Simulation summary

Q: What does DFT-PBE give for HfTiO4 [I-4m2] (remark: doubtful: it includes the strain energy of another functional's geometry)?
A: The mixing enthalpy with respect to I41/amd TiO₂ and I41/amd HfO₂ is 28.60 meV per atom.